Simulation summary

optB88-vdW gives Pb4GeS2Se3 (#166) (remark: doubtful) a harmonic average of the effective mass of holes over crystal directions of 0.141 m_e. PET-OMat-S (machine-learned potential) gives CsCl-type PdIn (+2.4% biaxial strain in the (110) plane) an energy difference ΔE with respect to the unstrained lattice of 8.806 meV/atom and an average in-plane normal stress (+ tensile, − compressive) of 3.052 GPa.